DFT results

TiMoN2 (#123)
functional: PBEsol, harmonic
lowest optical phonon at Γ (negative if imaginary) by PBEsol: -229 cm⁻¹
highest phonon at Γ without the LO shift by PBEsol: 524 cm⁻¹
lowest phonon among the waves that double the cell (negative if imaginary) by PBEsol: -339 cm⁻¹
most imaginary phonon (negative, or 0 if there is none) by PBEsol: -339 cm⁻¹
top of the phonon spectrum by PBEsol: 644 cm⁻¹